DFT results

| Compound | Space group | System | Method | Remark | Result | lab value |
|---|---|---|---|---|---|---|
| ScNiSn | Pnma | (100) surface, 6.6 Å film | HSE12 | - | computed band gap 0.00 eV | - |
| tetragonal Ti2MnRh2CuGa2 | P-4m2, #115 | neutral Mn-on-Rh antisite defect (8-fold site), 32-atom cell | r2SCAN+rVV10 | - | density of states within about 0.4 eV of the Fermi level 0.412 states/eV per atom | - |
| orthorhombic lithium metastannate | Cmc2_1, #36 | (100) surface plane, 15.1 Å film | LDA | - | ionization potential 6.51 eV | - |
| Sr2Ag3AlSn4 | P-4m2 | neutral Sn vacancy (site 3 of 3), 30-atom cell | PBEsol | - | density of states within about 0.4 eV of the Fermi level 0.294 states/eV per atom | - |
| L12 Pt3In | Pm-3m | (311) surface, 6.0 Å film | r2SCAN+SOC | - | computed band gap 0.00 eV | bulk Pt3In (Cu3Au type, Pm-3m): band gap = 0 eV (a metal, no gap) |
| orthorhombic Ag2Te3 | Immm, #71 | (001) surface plane, 14.9 Å film | r2SCAN | - | density of states within about 0.2 eV of the Fermi level 0.295 states/eV per atom | - |
| rhombohedral MgTi2C | R3m, #160 | - | r2SCAN | - | volume 15.5 Å³ per atom | - |
| B2 MnPd | Pm-3m, #221 | - | r2SCAN | not the ground state | density of states within about 0.4 eV of the Fermi level 0.432 states/eV per atom; spin polarisation near the Fermi level -32.80 %; largest spin moment on one atom 4.258 μB | MnPd (CuAuI type, P4/mmm): ordered moment = 4.4 μB (for Mn, 298 K, neutron diffraction) |